G0W0 from r²SCAN gives fluorite-type barium bromide a calculated minimum direct gap minus fundamental gap from G0W0, excluding exciton binding of 0.25 eV.
VASP (PBE, rigid bands) gives CCH|Si1Ge2Si1|H at +1% strain with 4×10¹² electrons per cm² a V_G of 2.61 V and a capacitive equivalent thickness of 2.20 nm.